First-principles data

r2SCAN meta-GGA predicts that an In atom (bonded to 5 O; to 4 O without the defect; 2.86 Å from the defect) at interstitial H (charge -1; as a hydroxyl; nearest metals Ga at 2.3 Å, Ga at 2.6 Å, In at 2.9 Å, Ga at 2.9 Å and Zn at 3.0 Å) in amorphous InGaZnO4 (cooled at 270 K/ps) (remark: such values missed their lab check, which had only other elements; a learned potential made the glass; metals trap two of the electrons, and in HSE06 such forms are almost never as stable as charge +1; includes a lasting rearrangement of the glass) has a quadrupole coupling C_Q of ¹¹⁵In of 194 MHz and a field-gradient asymmetry η of 0.72.
LAK on r²SCAN geometries predicts that an In atom (bonded to 5 O and 1 H; to 5 O without the defect; 2.04 Å from the defect) at interstitial H (charge -1; as H on metal; nearest metals Zn at 1.6 Å, In at 2.0 Å, Zn at 3.0 Å, Ga at 3.1 Å and Zn at 3.2 Å) in amorphous In-Ga-Zn oxide (In:Ga:Zn = 5:1:6) (remark: such values missed their lab check, which had only other elements; a learned potential made the glass; usually not the lowest form at this charge) has a quadrupole coupling C_Q of ¹¹⁵In of -86 MHz.
r2SCAN meta-GGA gives an In atom (bonded to 6 O; 2.73 Å from the defect) at interstitial H (charge -1; as a hydroxyl; nearest metals Ga at 2.5 Å, Zn at 2.7 Å, In at 2.7 Å, Zn at 3.1 Å and In at 3.2 Å) in amorphous In-Ga-Zn oxide (In:Ga:Zn = 4:1:1) (remark: such values missed their lab check, which had only other elements; a learned potential made the glass; it may ionize in a larger cell; metals trap two of the electrons, and in HSE06 such forms are almost never as stable as charge +1) a quadrupole coupling C_Q of ¹¹⁵In of -267 MHz and a field-gradient asymmetry η of 0.45.
r2SCAN meta-GGA predicts that an In atom (bonded to 5 O at 2.05 to 2.15 Å) in amorphous InGaZnO_x (In/Ga/Zn molar ratio 10/1/1) (quenched sample no. 4, free of defects) (remark: such values missed their lab check, which had only other elements; a learned potential made the glass) has a quadrupole coupling C_Q of ¹¹⁵In of 197 MHz and a field-gradient asymmetry η of 0.34.
LAK on r²SCAN geometries predicts that an In atom (bonded to 6 O at 2.07 to 2.41 Å) in amorphous InGaZnO_x (In/Ga/Zn molar ratio 2/1/1) (quenched sample no. 5, free of defects) (remark: such values missed their lab check, which had only other elements; a learned potential made the glass) has a quadrupole coupling C_Q of ¹¹⁵In of 278 MHz.
r2SCAN meta-GGA gives an In atom (bonded to 5 O; 3.55 Å from the defect) at interstitial H (charge -1; as a hydroxyl; nearest metals In at 2.6 Å, In at 2.7 Å, In at 2.8 Å, In at 2.9 Å and In at 2.9 Å) in amorphous-phase In₂O₃ (remark: such values missed their lab check, which had only other elements; a learned potential made the glass; it may ionize in a larger cell; metals trap two of the electrons, and in HSE06 such forms are almost never as stable as charge +1; includes a lasting rearrangement of the glass) a quadrupole coupling C_Q of ¹¹⁵In of 277 MHz and a field-gradient asymmetry η of 0.57.
LAK on r²SCAN geometries gives an In atom (bonded to 5 O; 2.93 Å from the defect) at an O vacancy (charge 0; the missing O was bonded to 1 In, 1 Ga and 2 Zn; nearest metals Zn at 1.6 Å, Ga at 1.8 Å, Zn at 1.8 Å, In at 2.9 Å and Zn at 3.4 Å) in amorphous In-Ga-Zn oxide (In:Ga:Zn = 2:1:2) (remark: such values missed their lab check, which had only other elements; a learned potential made the glass) a quadrupole coupling C_Q of ¹¹⁵In of 265 MHz.
r²SCAN with semicore states gives an In atom (bonded to 6 O at 2.08 to 2.32 Å) in amorphous InGaZnO_x (In/Ga/Zn molar ratio 2/2/1) (quenched sample no. 4, free of defects) (remark: such values missed their lab check, which had only other elements; a learned potential made the glass) a quadrupole coupling C_Q of ¹¹⁵In of -207 MHz.
r2SCAN meta-GGA predicts that an In atom (bonded to 6 O; 3.76 Å from the defect) at interstitial H (charge -1; as a hydroxyl; nearest metals In at 2.5 Å, Zn at 2.7 Å, Zn at 2.7 Å, Zn at 2.7 Å and Zn at 2.7 Å) in amorphous InGaZnO_x (In/Ga/Zn molar ratio 1/1/4) (remark: such values missed their lab check, which had only other elements; a learned potential made the glass; metals trap two of the electrons, and in HSE06 such forms are almost never as stable as charge +1; includes a lasting rearrangement of the glass) has a quadrupole coupling C_Q of ¹¹⁵In of 106 MHz and a field-gradient asymmetry η of 0.64.
LAK on r²SCAN geometries predicts that an In atom (bonded to 5 O; to 6 O without the defect; 3.83 Å from the defect) at interstitial H (charge -1; as H on metal; nearest metals In at 1.9 Å, In at 2.0 Å, Ga at 2.8 Å, Ga at 3.2 Å and In at 3.4 Å) in amorphous InGaO_x (In/Ga = 3/1) (remark: such values missed their lab check, which had only other elements; a learned potential made the glass; usually not the lowest form at this charge) has a quadrupole coupling C_Q of ¹¹⁵In of 130 MHz.
r2SCAN meta-GGA predicts that an In atom (bonded to 5 O; 3.90 Å from the defect) at an O vacancy holding one H (charge +1; as H on metal; the missing O was bonded to 2 In and 1 Zn; nearest metals In at 2.1 Å, In at 2.1 Å, Zn at 2.2 Å, In at 3.2 Å and Zn at 3.2 Å) in amorphous In-Ga-Zn oxide (In:Ga:Zn = 5:1:3) (remark: such values missed their lab check, which had only other elements; a learned potential made the glass) has a quadrupole coupling C_Q of ¹¹⁵In of 176 MHz and a field-gradient asymmetry η of 0.32.
LAK on r²SCAN geometries gives an In atom (bonded to 6 O; to 5 O without the defect; 3.77 Å from the defect) at interstitial H (charge +1; as a hydroxyl; nearest metals In at 2.6 Å, In at 2.7 Å, Ga at 2.9 Å, In at 3.0 Å and Ga at 3.1 Å) in amorphous InGaZnO_x (In/Ga/Zn molar ratio 3/1/2) (remark: such values missed their lab check, which had only other elements; a learned potential made the glass) a quadrupole coupling C_Q of ¹¹⁵In of -415 MHz.
r2SCAN meta-GGA gives an In atom (bonded to 4 O; to 6 O without the defect; 2.63 Å from the defect) at an O vacancy (charge 0; the missing O was bonded to 1 In and 2 Ga; nearest metals Ga at 1.4 Å, Ga at 1.6 Å, In at 2.6 Å, In at 3.8 Å and In at 3.9 Å) in amorphous In-Ga oxide (In:Ga = 1:1) (remark: such values missed their lab check, which had only other elements; a learned potential made the glass) a quadrupole coupling C_Q of ¹¹⁵In of -429 MHz and a field-gradient asymmetry η of 0.37.
HSE06 on r²SCAN geometries predicts that an In atom (bonded to 6 O; 3.62 Å from the defect) at an O vacancy holding two H (charge +2; as one H on metal and a hydroxyl; the missing O was bonded to 3 In and 1 Ga; nearest metals Ga at 1.7 Å, In at 2.3 Å, In at 2.6 Å, In at 2.9 Å and In at 3.3 Å) in amorphous InGaZnO_x (In/Ga/Zn molar ratio 3/1/1) (remark: such values missed their lab check, which had only other elements; a learned potential made the glass) has a quadrupole coupling C_Q of ¹¹⁵In of -153 MHz.
HSE06 on r²SCAN geometries gives an In atom (bonded to 5 O; 3.14 Å from the defect) at an O vacancy holding one H (charge +1; as H on metal; the missing O was bonded to 2 In and 1 Zn; nearest metals In at 2.0 Å, Zn at 2.1 Å, In at 2.2 Å, In at 3.1 Å and Zn at 3.7 Å) in amorphous InZnO_x (In/Zn = 1/1) (remark: such values missed their lab check, which had only other elements; a learned potential made the glass) a quadrupole coupling C_Q of ¹¹⁵In of -250 MHz.
LAK on r²SCAN geometries predicts that an In atom (bonded to 6 O; 3.25 Å from the defect) at interstitial H (charge -1; as H on metal; nearest metals Zn at 1.6 Å, In at 1.9 Å, In at 2.4 Å, In at 3.1 Å and In at 3.2 Å) in amorphous InGaZnO_x (In/Ga/Zn molar ratio 4/2/3) (remark: such values missed their lab check, which had only other elements; a learned potential made the glass; usually not the lowest form at this charge; includes a lasting rearrangement of the glass) has a quadrupole coupling C_Q of ¹¹⁵In of -75 MHz.
HSE06 on r²SCAN geometries gives an In atom (bonded to 6 O at 2.04 to 2.38 Å) in amorphous InGaZnO_x (In/Ga/Zn molar ratio 1/2/1) (quenched sample no. 3, free of defects) (remark: such values missed their lab check, which had only other elements; a learned potential made the glass) a quadrupole coupling C_Q of ¹¹⁵In of -354 MHz.
r2SCAN meta-GGA gives an In atom (bonded to 6 O; 2.67 Å from the defect) at interstitial H (charge -1; as a hydroxyl; nearest metals Ga at 2.4 Å, In at 2.4 Å, Ga at 2.4 Å, In at 2.7 Å and Ga at 2.7 Å) in amorphous InGaO_x (In/Ga = 2/1) (remark: such values missed their lab check, which had only other elements; a learned potential made the glass; the structure isn't a minimum in HSE06; metals trap two of the electrons, and in HSE06 such forms are almost never as stable as charge +1) a quadrupole coupling C_Q of ¹¹⁵In of -251 MHz and a field-gradient asymmetry η of 0.36.
HSE06 on r²SCAN geometries gives an In atom (with a share of the trapped electrons; neighbours O at 2.05, 2.23, 2.37 and 2.63 Å; nearest metal In at 2.90 Å; 1.44 Å from the defect) at an O vacancy holding one H (charge -1; as H on metal; the missing O was bonded to 2 In and 1 Ga; nearest metals In at 1.4 Å, In at 1.8 Å, Ga at 2.3 Å, Zn at 3.4 Å and Zn at 3.4 Å) in amorphous InGaZnO_x (In/Ga/Zn molar ratio 1/3/2) (remark: such values missed their lab check, which had only other elements; a learned potential made the glass; metals trap two of the electrons, and in HSE06 such forms are almost never as stable as charge +1) a quadrupole coupling C_Q of ¹¹⁵In of -445 MHz and a field-gradient asymmetry η of 0.36.
HSE06 on r²SCAN geometries gives an In atom (bonded to 6 O at 2.12 to 2.53 Å) in amorphous In-Zn oxide (In:Zn = 5:1) (defect-free, quenched sample 1) (remark: such values missed their lab check, which had only other elements; a learned potential made the glass) a quadrupole coupling C_Q of ¹¹⁵In of 285 MHz.